Calculations on ordered Hf2Te0.5S0.5 [P-6m2] (ordered P-6m2 structure with 50% unlike-atom pairs) with GGA-PBEsol yield an enthalpy of formation of -0.73 eV atom⁻¹.